r2SCAN meta-GGA run on cubic La3Ir4Sn13 (No. 223) finished: states at Fermi level with spin-orbit coupling = 0.35 per eV per atom
r2SCAN meta-GGA run on ScPdPtAu (I-4m2) finished: colour CIELAB (L*) = 79, colour CIELAB (a*) = 0.00, colour CIELAB (b*) = 8, colour CIELAB (C*) = 8